First-principles data

crystal, symmetry, system, method, strain perpendicular to the (110) plane [%]
tetragonal GaBP₂, P4̄m2, -1.2% equibiaxial strain in (110), PBEsol, 0.933